DD-r²SCANH with spin-orbit coupling predicts that InSe in Pnnm has an Eg^dir − Eg (DD-r2SCANH) of 0.65 eV.

DD-r²SCANH with spin-orbit coupling gives KIO3 in Cm, #8 an Eg^dir − Eg (DD-r2SCANH) of 0.00 eV.

DD-r²SCANH with spin-orbit coupling gives orthorhombic CsReO4 an Eg^dir − Eg (DD-r2SCANH) of 0.02 eV.

DD-r²SCANH with spin-orbit coupling predicts that AcCl3 in P6_3/m, #176 has an Eg^dir − Eg (DD-r2SCANH) of 0.00 eV.

DD-r²SCANH with spin-orbit coupling predicts that LiSbS2 in C2/c, #15 has an Eg^dir − Eg (DD-r2SCANH) of 0.03 eV.

DD-r²SCANH with spin-orbit coupling predicts that Pb2ThO4 in I4/mmm, #139 has an Eg^dir − Eg (DD-r2SCANH) of 0.16 eV.

DD-r²SCANH gives β-Si3N4 in P63/m an Eg^dir − Eg (DD-r2SCANH) of 0.24 eV.

DD-r²SCANH with spin-orbit coupling gives Zn(NO3)2 in R3, #146 an Eg^dir − Eg (DD-r2SCANH) of 0.19 eV.

DD-r²SCANH with spin-orbit coupling predicts that 1T-Lu2CCl2 in P-3m1 has an Eg^dir − Eg (DD-r2SCANH) of 0.14 eV.

DD-r²SCANH with spin-orbit coupling predicts that K3TlF4 in Fmm2, #42 has an Eg^dir − Eg (DD-r2SCANH) of 0.02 eV.

DD-r²SCANH with spin-orbit coupling gives AgC4N3 in Fdd2 an Eg^dir − Eg (DD-r2SCANH) of 0.22 eV.

DD-r²SCANH gives LiClF2 in C2, #5 an Eg^dir − Eg (DD-r2SCANH) of 0.10 eV.